Simulation summary

compound  symmetry  system  theory  result
YF3  P-3c1  (10-10) surface, ending in F over YF, F and F  DFT (r2SCAN)  F surface-atom displacement along the outward normal, referenced to the slab center 0.53 Å
hcp thallium  -  (0001) slab, Tl-terminated, with Tl beneath  DFT (r2SCAN)  Tl surface-atom displacement along the outward normal, referenced to the slab center -0.06 Å
Ga4BiAs3  Amm2  (010) surface, ending in half a plane of As over Ga  r2SCAN+rVV10  As surface-atom displacement along the outward normal, referenced to the slab center 0.08 Å
In₄(P₂S₆)₃  P2₁/c  (100) slab, terminated by 9 S, with 3 P beneath  r2SCAN+rVV10  S surface-atom displacement along the outward normal, referenced to the slab center 0.01 Å
beta-zirconium molybdate  -  (110) slab, O-terminated, with half a plane of Mo, O, O, 2 O and MoO beneath  DFT (r2SCAN)  O surface-atom displacement along the outward normal, referenced to the slab center -0.54 Å
anti-K2NiF4-type Sr₄P₂O  -  (110) slab, terminated by half a plane of Sr, with Sr₂P₂O beneath  r2SCAN+rVV10  Sr surface-atom displacement along the outward normal, referenced to the slab center -0.31 Å
monoclinic double perovskite strontium cobalt tungstate  -  (101̄) slab, O-terminated, with O and O beneath  r2SCAN+U  O surface-atom displacement along the outward normal, referenced to the slab center -0.18 Å
TiW3  Fm-3m  (111) surface, ending in half a plane of Ti over W  DFT (r2SCAN)  Ti surface-atom displacement along the outward normal, referenced to the slab center -0.21 Å
Nb₅Sb₄  I4/m  (310) slab, terminated by Sb (out of NbSb), with Nb, Sb, Nb (out of NbSb) and Nb beneath  DFT (r2SCAN)  Sb surface-atom displacement along the outward normal, referenced to the slab center 0.30 Å
rock-salt zirconium nitride  -  (111) slab, terminated by half a plane of Zr, with N beneath  DFT (r2SCAN)  Zr surface-atom displacement along the outward normal, referenced to the slab center -0.25 Å
AgCrF4  P21/c  (001) surface, ending in F over F and AgCr  r2SCAN+U  F surface-atom displacement along the outward normal, referenced to the slab center -0.08 Å
RhZn₅  Immm  (011) slab, terminated by half a plane of Zn, with Zn and Zn beneath  DFT (r2SCAN)  Zn surface-atom displacement along the outward normal, referenced to the slab center -0.15 Å
CuC₅N₂H₅I  P1̄  (110) slab, I-terminated, with H beneath  r2SCAN+rVV10  I surface-atom displacement along the outward normal, referenced to the slab center 0.15 Å
zinc sulfate  Cmcm  (112) slab, O-terminated, with O and O beneath  DFT (r2SCAN)  O surface-atom displacement along the outward normal, referenced to the slab center -0.04 Å
Sc₂MgO  R3̄m  (101̄1) slab, terminated by half a plane of Mg, with Sc beneath  DFT (r2SCAN)  Mg surface-atom displacement along the outward normal, referenced to the slab center -0.07 Å
ordered Sr₀.₅Ca₀.₅O  R3̄m  (101̄4) slab, SrCaO₂-terminated, with SrCaO₂ beneath  DFT (r2SCAN)  O surface-atom displacement along the outward normal, referenced to the slab center -0.07 Å; Sr surface-atom displacement along the outward normal, referenced to the slab center 0.06 Å; Ca surface-atom displacement along the outward normal, referenced to the slab center -0.11 Å
Sr₂GaNbO₆  I4/m  (101) slab, terminated by half a plane of Ga, with O beneath  DFT (r2SCAN)  Ga surface-atom displacement along the outward normal, referenced to the slab center -0.63 Å
LaOs₄B₄  P4₂/n  (001) slab, Os₂B₂-terminated, with La beneath  DFT (r2SCAN)  B surface-atom displacement along the outward normal, referenced to the slab center -0.18 Å; Os surface-atom displacement along the outward normal, referenced to the slab center -0.19 Å
Mg₂Pd₃Sn  P3̄m1  (112̄0) slab, Mg₂Pd₃Sn-terminated, with Mg₂Pd₃Sn beneath  DFT (r2SCAN)  Mg surface-atom displacement along the outward normal, referenced to the slab center 0.05 Å; Pd surface-atom displacement along the outward normal, referenced to the slab center -0.17 Å; Sn surface-atom displacement along the outward normal, referenced to the slab center 0.14 Å
Rb2Mn(SO4)2·6H2O  P21/c  (010) surface, ending in O over H  r2SCAN+U  O surface-atom displacement along the outward normal, referenced to the slab center -0.04 Å
jeppeite (potassium hexatitanate)  -  (201̄) slab, terminated by K (out of KO), with O, O (out of KO) and Ti beneath  DFT (r2SCAN)  K surface-atom displacement along the outward normal, referenced to the slab center -0.14 Å
KVO3  Pbcm  (100) surface, ending in O over O, V and O  DFT (r2SCAN)  O surface-atom displacement along the outward normal, referenced to the slab center -0.46 Å
potassium hexachlorostannate  P2₁/c  (011) slab, KCl-terminated, with 4 Cl beneath  r2SCAN+rVV10  Cl surface-atom displacement along the outward normal, referenced to the slab center -0.17 Å; K surface-atom displacement along the outward normal, referenced to the slab center -0.52 Å
Y₄AuTe₃  Cmmm  (201) slab, Y-terminated, with Y₂AuTe₃ beneath  r2SCAN+rVV10  Y surface-atom displacement along the outward normal, referenced to the slab center -0.32 Å